DFT results

Compound & Case & Method & Remark & Defect level (0/-1) above E$_V$ of 4H-SiC [eV] \\
\hline
Si dangling bond with three C neighbors and an added S atom near the polar 4H-SiC/SiO$_2$ interface & 0.8 Å inside 4H-SiC from interface 1, SiO$_2$/4H-SiC on the (0001) Si face & r²SCAN & one site in one model; a lower structure may be missing; the passivant also bonds to other atoms; its rebonding leaves an atom further out short of a bond; the same calculation in HSE06 missed its lab check & 1.01 \\